{"compound": "Gd2IrTe (100)", "space_group": "Pnma, #62", "method": "r2SCAN+rVV10", "γ_surf [J m⁻²]": 0.7}
{"compound": "Sr2TaN3 (010)", "space_group": "C2/c, #15", "method": "r2SCAN+rVV10", "γ_surf [J m⁻²]": 0.9}
{"compound": "Ge2W8Se13S16", "space_group": "P-1, #2", "method": "hybrid DFT (HSE06)", "calculated band gap E_g [eV]": 0.6}
{"compound": "Mn4Co5Sb4", "space_group": "I4/m, #87", "method": "DFT (r2SCAN)", "remark": "the magnetic order is undecided", "largest local moment [μ_B]": 3.79, "unsigned degree of spin polarisation at E_F [%]": 0.00}